With RPBE on rescaled r²SCAN geometries, we obtain for the V_N–Cl complex in WN (Pm-3m) (remark: not checked against measurements; the lowest interstitial has a host atom off its site, which may take a high barrier to reach; in the undisturbed crystal it would dissolve less, bind to vacancies much more strongly and perhaps move faster) a log10 of the vacancy-to-host-atom ratio at which half of the chlorine is trapped at 100 °C of -42.1, a log10 of the vacancy-to-host-atom ratio at which half of the chlorine is trapped at 400 °C of -23.1 and a log10 of the vacancy-to-host-atom ratio at which half of the chlorine is trapped at 800 °C of -14.2. With TASK on r²SCAN geometries, we obtain for Si-doped AlP (F-43m, 7.6×10²⁰ cm⁻³, 3.12% of Al sites substituted) (periodically doped with neutral impurities, r2SCAN cell parameters from before doping, excluding SOC) (remark: the same calculation in HSE06 missed its lab check) a calculated change in E_g with doping (host-like valence edge to host-like conduction edge) of -0.066 eV. With ωB97M-V/SMD//B3LYP-D4, we obtain for the fourth intermediate in the aqueous cleavage of the Si-O bond of SiF3-OAl(OH)2(H2O) (a cluster model of a silicate of Al) by HF (3 further explicit waters, etchant at 1 mol/L, associative path; at this point: adduct) a Wiberg index of the scissile Si–O bond to the leaving group of 0.44, an IAO-derived charge of the silicon center of 1.97 e and a charge of the departing O atom in the intrinsic atomic orbital basis of -0.85 e. With one-shot HSE06 on r²SCAN+rVV10 orbitals and geometries, we obtain for a free-standing (100) slab of polar orthorhombic (Pca21) HfO2 with 6 cation layers (polar axis ∥ c, 1 O_ads (peroxide)/25 Å² on each face) (remark: not checked against measurements; the bare film is only metastable) a ΔE_rxn for bare film + O2 → surface peroxide, per O added (negative if exothermic) of 0.281 eV and a shift in bulk-based ionization potential from the bare-slab value (averaged over both surfaces) of -0.23 eV. Calculations on an ordered monolayer of the amine C4H11N (R-NH2 → RNH2*, R = butyl) on bare AlN(10-10) (3.24 molecules per nm², 1 per cell) with rev-vdW-DF2 (remark: this kind of calculation missed its lab check; such tilts were far too large; protons moved, so the layer isn't quite the equation's product) yield an off-normal tilt of the molecular chains of 64 deg. With harmonic transition-state theory on RPBE//rev-vdW-DF2, we obtain for the reaction Mo(CH2CHCH2)Cp(CO)2* → Mo(CH2CHCH2)(CO)2* + (Cp)* on Mo(110) precovered with 9.1 NH per nm² (supercell area of 1.75 nm²) (remark: the layer has a lower arrangement that the search missed; the layer rearranges into a higher form than its reference, and a lower one may exist; a lower path may have been missed; may be too fast, as any rise to the separated fragments isn't counted; DFT didn't follow the whole path; the reactant is unbound in this method, so this means little) a log10 of the forward rate constant in s⁻¹ at 200 °C of -12.2, a log10 of the forward rate constant in s⁻¹ at 300 °C of -7.6 and a log10 of the forward rate constant in s⁻¹ at 400 °C of -4.3. Calculations on silicon-site iron (FeSi) in 4H-SiC (at the h site of Si, total magnetic moment 3 μ_B for q = +1 and 4 μ_B for q = 0) with HISS (remark: the spin is unsure) yield a ΔQ (+1/0) of 0.75 amu^½ Å and a largest shift in atomic position between the relaxed +1 and 0 charge states of 0.06 Å. Calculations on gallium-site rhodium (RhGa) in hexagonal GaN (charge 0, spin 1, about C3v symmetry, nucleus: Ga with 4 N at 1.94 to 1.96 Å, 3.22 Å from the atom with the most spin, mean of 3 alike) with DD-PBE0 on HSE06 geometries (remark: the sign means little, as η is near 1) yield a nuclear quadrupole coupling constant (NQCC) of gallium-69 of 6.23 MHz. With r²SCAN on r²SCAN+rVV10 geometries, we obtain for a C atom (bonded to 2 H, N and C) of intact adsorbed BuNH2 on W(110) (clean surface) (adsorbate coverage of 0.88 per nm²) a Bader atomic charge q(C) in the electronic ground state of 0.33 e, a final-state partial charge on C from Bader analysis, including the charge of the core hole of -0.78 e and an adsorbate's uptake of Bader electrons in response to core ionisation (overstates the charge transfer) of 0.42. With rev-vdW-DF2//r²SCAN+rVV10, we obtain for the reaction O-H* + GaMe2Cl → O-GaMeCl* + CH4 (first ligand exchange) on hydroxylated β-Ga2O3 substrate, (010) face, OH site density 5.8 nm^-2 (terminal) and 5.8 nm^-2 (bridging) (1.37 nm² supercell) (remark: r2SCAN+rVV10 missed its lab check on barriers; a lower path may exist) an E_a from the adsorbed state of 1.27 eV, a transition state energy with respect to the isolated reactants of -0.08 eV and a reverse reaction barrier relative to the adsorbed product state of 1.38 eV. Calculations on B at the symmetric (20-21)[1-210] tilt GB in Ru (hcp) (interstitial segregant, 1.39 atoms/nm² of boundary) with LAK + Landauer transport (remark: the same calculation in r2SCAN missed its lab check on pure metals' clean boundaries; may not be converged) yield a change in specific resistance relative to the clean grain boundary of -0.018 fΩ m², an ASR (area-specific resistance) of 0.448 fΩ m², a mean electron reflection probability of 40.3 % and an areal Landauer conductance of 0.8995 ×10¹⁵ S/m². With r2SCAN, we obtain for Pt interstitial in a-Ta39Al14N47 (largest-void insertion with ionic relaxation, mean of the per-site values) (remark: a learned potential made the glass) a net Bader charge on Pt in the relaxed resting position of -1.89 e, a Bader volume of Pt at its equilibrium site of 23.8 Å³, a magnetic moment of Pt at rest of 0 Bohr magnetons and a d_NN of Pt at its relaxed site of 2.34 Å.